crystal & system & theory & remark & result \\
\hline
unsupported (100) nanosheet comprising 4 cationic layers of orthorhombic Pca21-Hf$_{0.5}$Zr$_{0.5}$O$_{2}$ & polar axis c, Hf and Zr in alternate planes, with 2 × (O replaced by 2 F) on each face per 26 Å² cell & one-shot HSE06 on r2SCAN+rVV10 orbitals and geometries & not checked against measurements; the k-mesh can miss a band edge & electron affinity (from the bulk band edge, polarization's positive face) 4.45 eV; electron affinity (from the bulk band edge, polarization's negative face) 4.48 eV \\
the reaction MeCpH* → (MeCp)* + H* on Ir(211) & MeCpH: 1-methylcyclopentadiene & harmonic transition-state theory on RPBE//rev-vdW-DF2 & - & log10 of the forward rate constant in s⁻¹ (200 °C) 5.7; log10 of the forward rate constant in s⁻¹ (300 °C) 7.0; log10 of the forward rate constant in s⁻¹ (400 °C) 7.9; log10 of the backward rate constant in s⁻¹ (300 °C, per site at unit coverages) 3.8; log10 of the reaction probability per collision from the gas (300 °C) 0.0 \\